Computed values

RhMnNi<sub>2</sub>Se<sub>8</sub> [C2/m] was studied in PBEsol (remark: not the ground state; doubtful: it includes the strain energy of another functional's geometry), where its energy of mixing ΔE<sub>mix</sub> (reference states: RhNi<sub>3</sub>Se<sub>8</sub> and RhMn<sub>3</sub>Se<sub>8</sub>, both in space group P-3m1) equals 15.66 meV atom⁻¹.